{"formula": "unsupported (111) nanosheet comprising 2 cationic layers of orthorhombic Pca21-HfO2", "case": "polar axis: c, adsorbates: none", "xc": "HSE06 on r²SCAN+rVV10 geometries", "remark": "not checked against measurements; the k-mesh can miss a band edge", "ionisation potential at the positive polar surface [eV]": 7.11, "ionization energy of the negative polar surface [eV]": 7.99, "Eea (positively polarised face) [eV]": 1.84, "EA of the negatively polarized surface [eV]": 2.72, "calculated bandgap energy (counting any surface states) [eV]": 5.27}
{"formula": "M-phase (P21/c) ZrO2 (010) film with 6 layers of metal ions and vacuum on both sides", "case": "unpassivated", "xc": "r²SCAN+rVV10", "remark": "the same calculation in HSE06 missed its lab check; the k-mesh can miss a band edge", "mean bulk-based ionization potential (IP) of the top and bottom surfaces [eV]": 8.08}
{"formula": "a free-standing (100) film of 7 cation layers cut from polar orthorhombic (Pca21) Hf0.5Zr0.5O2", "case": "polar axis c, Hf and Zr in alternate planes, bare", "xc": "HSE06 on r²SCAN+rVV10 geometries", "remark": "not checked against measurements; the k-mesh can miss a band edge", "ionisation potential at the positive polar surface [eV]": 8.06, "ionization energy of the negative polar surface [eV]": 8.31, "Eea (positively polarised face) [eV]": 3.12, "EA of the negatively polarized surface [eV]": 3.37, "calculated bandgap energy (counting any surface states) [eV]": 4.94}